Calculated properties

SnTi2Pb3O9 (Cm, no. 8), -2% strain applied along the [001] axis by BLYP => theoretical electronic band gap 2.13 eV
HfAl2BaO6 (I-42m, no. 121) by r2SCAN => average volume per atom 10.7 Å³ per atom